Calculated properties

According to AM05, a (0 1 0)-oriented surface of orthorhombic CoNi [Pnma, orthorhombic] (7.9 Å thick layer) has a vacuum work function of 4.93 eV. At the PBEsol level, the (100) surface of CaTl2I4 [C2/m] (6.5 Å film) shows an ionization potential (IP) of 5.81 eV. At the PET-OMat-S (machine-learned potential) level, tetragonal Nb5Mo4Al [P4/mmm, tetragonal] shows a single-crystal elastic constant C44 of 43.13 GPa, a VRH Poisson's ratio of 0.362, a longitudinal wave velocity of the polycrystalline aggregate of 5.562 km s⁻¹, a transverse sound velocity vt of the polycrystalline aggregate of 2.588 km s⁻¹ and a Debye temperature ΘD from the average sound velocity of 337.6 K. At the PET-OMat-S (machine-learned potential) level, monoclinic Co2Ge3O8 [C2/m, monoclinic] shows a volume of 10.9 A^3/atom.